Simulation summary

[DFT (PBEsol)] orthorhombic CaTiO₃ in Pnma, Ca-site Ce, 1 in 8: ΔE_sub = -0.54 eV
[DFT (PBEsol)] Sc₃Bi₂Se in C2/m, neutral Se monovacancy, 36-atom cell, from the pure elements: E_form = 4.42 eV
[PBEsol+U] Li2CrO4 in R-3, F substituting for O (site 3 of 4), 1 in 24: net spin magnetization integrated over the cell = 0.999 μ_B, highest spin magnetic moment among all atomic sites = 0.955 μ_B
[HISS] Fe6Pd8CoNi in Cmmm: magnetization M = 1.58 μB per atom
[vdW-DF3-opt1] MoCu₃Se₄ in P4̄3m: electronic DOS in a window of about ±0.4 eV centered on the Fermi energy = 0.780 states/eV per atom
[HLE17] ordered GaP₀.₂Sb₀.₈ in Imm2, (100) surface plane, 6.3 Å film: EA = 5.08 eV
[DFT (r2SCAN)] YSi3 in I4/mmm, W substituting for Y (17-fold site), 1 in 8: cell parameter a = 7.149 Å, lattice constant c = 10.89 Å, average nearest-neighbor distance at the 17-coordinate dopant site = 3.217 Å, relative variation of the volume per atom = -1.500 %
[hybrid DFT (HSE06)] Na₂CdBr₄ in Cmmm, Na-site Pb, 1 in 8: calculated largest gap near E_F = 3.845 eV, calculated ε(lowest unoccupied) − ε(highest occupied) = 0.000 eV
[MGGAC] ordered In₀.₂Al₀.₈Sb in I4̄m2, (100) surface plane, 6.6 Å film: EA = 4.85 eV
[DFT (LDA)] In₄BSb₅ in Cm, In-site Cd (site 1 of 2), 1 in 12: electronic DOS in a window of about ±0.4 eV centered on the Fermi energy = 0.201 states/eV per atom
[DFT (r2SCAN)] La₂Pt₂Au in P4/mbm: electronic DOS in a window of about ±0.4 eV centered on the Fermi energy = 0.537 states/eV per atom
[MACE-MPA-0 (machine-learned potential)] ordered W₀.₅Mo₀.₅SeTe in P3̄m1, W-site Nb, 1 in 6 (remark: doubtful: it includes the strain energy of another functional's geometry): ΔE_sub = -1.27 eV
[hybrid DFT (HSE06)] CoAsO4 in Imma, (110) surface, 8.0 Å film: surface energy γ = 1.03 J/m2
[MACE-MPA-0 (machine-learned potential)] Mn₂Cr₃GaS₈ in R3̄m, neutral Cr on the S site (next to 2 Cr, 1 Ga and 1 Mn), 28-atom cell, from the pure elements: E_form = 3.78 eV
[DD-r2SCANH] KYIn₂Cl₆ in R3, Y-site Sr, 1 in 4: calculated ε(lowest unoccupied) − ε(highest occupied) = 2.588 eV, net spin magnetization integrated over the cell = 1 μ_B, highest spin magnetic moment among all atomic sites = 0.466 μ_B
[r2SCAN+SOC] LaNi2In in P63/mmc: electronic DOS in a window of about ±0.4 eV centered on the Fermi energy = 0.690 states/eV per atom
[vdW-DF2] Lu2ScAlO6 in C2/m, Ti substituting for Sc, 1 in 4 (remark: doubtful: it includes the strain energy of another functional's geometry): ΔE_sub = 1.89 eV
[DFT (LDA)] TaRhCoZn in I4̄m2, (100) surface plane, 6.0 Å film (remark: doubtful: it includes the strain energy of another functional's geometry): surface energy γ = 3.12 J/m2
[hybrid DFT (HSE06)] Cd2Hg3ZnSe6 in P3m1, neutral Se-on-Hg antisite (site 3 of 3), 36-atom cell, from the pure elements (remark: doubtful: it includes the strain energy of another functional's geometry): E_form = 2.09 eV
[DFT (LDA)] MgPSe₃, Se-site Bi in a sheet, 1 in 24 (remark: doubtful): ionization potential = 5.43 eV
[DFT (LDA)] HfS₂, S-site Se in a sheet, 1 in 24: ionization potential = 6.51 eV
[DFT (LDA)] Sc₅Ni₂Sn in Fmmm: electronic DOS in a window of about ±0.4 eV centered on the Fermi energy = 1.218 states/eV per atom
[hybrid DFT (HSE06)] Zr₃Fe₂Rh, film, in (110) orientation,, about 9 Å thick ({110} on the underlying cubic axes), with Ni for the outermost Fe: electronic DOS in a window of about ±0.2 eV centered on the Fermi energy = 0.429 states/eV per atom, spin polarisation near the Fermi level = 15.78 %, highest spin magnetic moment among all atomic sites = 2.139 μ_B
[hybrid DFT (HSE06)] RuCoGaGe in F4̄3m, (110) surface plane, 6.2 Å film: electronic DOS in a window of about ±0.2 eV centered on the Fermi energy = 0.424 states/eV per atom